| Compound | Symmetry | System | Functional | Remark | Result |
|---|---|---|---|---|---|
| Ba4SnP | No. 123 | (101) slab, 13.7 Å thin film | PBEsol | - | electron work function 1.79 eV |
| Ti2Nb4CN5 | P1 | neutral Nb vacancy (site 1 of 4), 36-atom cell, from the pure elements | BEEF-vdW | doubtful: it includes the strain energy of another functional's geometry | formation energy E_f 1.17 eV |